1. F at the (210)[001] Σ5 STGB of bcc Mo, substituted for Mo, areal solute concentration 1.13 atoms/nm²: PBEsol + Landauer transport (remark: the same calculation in r2SCAN missed its lab check on pure metals' clean boundaries; may not be converged) excess specific resistance relative to the clean boundary -0.081 fΩ m², RA 0.827 fΩ m², average probability of electron reflection 50.9 %, Landauer conductance per unit cross-sectional area 0.6151 ×10¹⁵ S/m²
2. NiAl (CsCl-type) Σ9[1-10](221) STGB with P on Ni sites, 1.35 at/nm² of solute: PBEsol + Landauer transport (remark: the same calculation in r2SCAN missed its lab check on pure metals' clean boundaries; a lower structure may exist; may not be converged) excess specific resistance relative to the clean boundary -0.030 fΩ m², RA 1.03 fΩ m², average probability of electron reflection 52.3 %, Landauer conductance per unit cross-sectional area 0.5075 ×10¹⁵ S/m²
3. interstitial O at the asymmetric 86° grain boundary (8 -9 1 5)/(4 -3 -1 -15) in hcp Ru, site ranked 11 of 143 from the most stable by a learned potential, 0.97 solute atoms per nm²: LAK + Landauer transport (remark: the same calculation in r2SCAN missed its lab check on pure metals' clean boundaries) excess specific resistance relative to the clean boundary -0.009 fΩ m², RA 0.813 fΩ m², ⟨R⟩ for electrons impinging from the (8 -9 1 5) grain 54.2 %, ⟨R⟩ for electrons impinging from the (4 -3 -1 -15) grain 60.2 %, Landauer conductance per unit cross-sectional area 0.7037 ×10¹⁵ S/m²
4. F segregated at the fcc Cu Σ5 (310)[001] symmetric tilt GB, substituted for Cu, areal solute concentration 4.95 atoms/nm²: LAK + Landauer transport (remark: the same calculation in r2SCAN missed its lab check on pure metals' clean boundaries; the solute changed the boundary's structure) excess specific resistance relative to the clean boundary 0.604 fΩ m², RA 0.761 fΩ m², average probability of electron reflection 46.4 %, Landauer conductance per unit cross-sectional area 0.6105 ×10¹⁵ S/m²
5. interstitial C atom at the boundary between fcc Rh grains meeting on (1 -4 1)/(-11 -4 5), asymmetric Σ27, 35.4°, ML-potential energy ranking 67 of 129 (1 = lowest energy), solute loading 1.09 atoms per nm²: r2SCAN + Landauer transport (remark: this method missed its lab check on pure metals' clean boundaries) excess specific resistance relative to the clean boundary 0.011 fΩ m², RA 0.456 fΩ m², ⟨R⟩ for electrons impinging from the (1 -4 1) grain 52.0 %, ⟨R⟩ for electrons impinging from the (-11 -4 5) grain 51.6 %, Landauer conductance per unit cross-sectional area 1.135 ×10¹⁵ S/m²